Mg1 Si1 Y1 in P6₃/mmc | DFT-r2SCAN | volume 21.8 Å³/atom
Ag1 Cu3 P8 in Pc | DFT-r2SCAN | formation energy -0.12 eV/atom
Cs2 Sn2 Te3 in I2₁3 | DFT-r2SCAN | net magnetic moment 0.00 μB/atom
Cr5 Ge3 in I4/mcm | DFT-r2SCAN | rise of the highest Raman-active line for 1% of linear compression 11.4 cm⁻¹
Hf2 In1 Pt2 Sb1 in I-42d | Meep, on r²SCAN with the gap of HSE06 | wire grid's extinction ratio at 365 nm 48.4 dB | wire grid's transmittance at 365 nm 60 %
MgZn2BeO4 in I-42m | DFT-HSE06 | calculated least direct gap 3.99 eV
RbSrFe4P4 in P4/mmm | DFT-r2SCAN | volume 19.1 Å³/atom
Mo3 Si3 Tc2 in Fmmm | DFT-r2SCAN | formation energy -0.40 eV/atom
Br3 Sc1 in R-3c, temperature: 300 | Boltzmann equation in r²SCAN+rVV10 | mean lattice thermal conductivity in r2SCAN with dispersion forces at 300 K 2.46 W/(m K) | lattice thermal conductivity in its worst direction at 300 K by the Boltzmann equation in r2SCAN 2.16 W/(m K) | ratio of the best direction's lattice thermal conductivity to the worst's at 300 K by the Boltzmann equation in r2SCAN 1.41 | mean width of the phonons, as a share of their frequency, at 300 K by the Boltzmann equation in r2SCAN 2.30 % | share of the lattice thermal conductivity that is tunnelling between modes at 300 K by the Boltzmann equation in r2SCAN 7.63 %
Ca2TiO3 in Immm | DFT-r2SCAN | volume 13.3 Å³/atom
Al2 C1 N2 W1 in P3m1 | DFT-r2SCAN | formation energy -0.80 eV/atom
LiBiS2 in R-3m | DFT-HSE06 | calculated least direct gap 2.02 eV | calculated band gap with spin-orbit coupling 1.28 eV
Tc2 Y1 in P4₁2₁2 | DFT-r2SCAN | density 8.53 g/cm³ | energy above competing phases 33 meV/atom | cohesive energy 5.69 eV/atom | states at Fermi level 1.04 per eV per atom
F4 Tb1 Tl1 in P3m1 | DFT-r2SCAN | electronic permittivity by r2SCAN 2.80
P8 Si7 in C2/m | r²SCAN, harmonic | lowest optical phonon at Γ (negative if imaginary) by r2SCAN 28 cm⁻¹ | highest phonon at Γ without the LO shift by r2SCAN 557 cm⁻¹ | lowest phonon among the waves that double the cell (negative if imaginary) by r2SCAN -3 cm⁻¹ | top of the phonon spectrum by r2SCAN 557 cm⁻¹
Ga2 Ge1 O5 in C2/m, temperature: 300 | Boltzmann equation in the hybrid HSE06 | mean lattice thermal conductivity at 300 K by the Boltzmann equation in HSE06 13.77 W/(m K) | lattice thermal conductivity in HSE06 at 300 K in the worst direction 6.15 W/(m K) | ratio of the lattice thermal conductivity in HSE06 at 300 K in the best direction to that in the worst 3.9 | mean width of the phonons, as a share of their frequency, in HSE06 at 300 K 1.4 % | share of the lattice thermal conductivity that is tunnelling between modes at 300 K by the Boltzmann equation in HSE06 2.57 %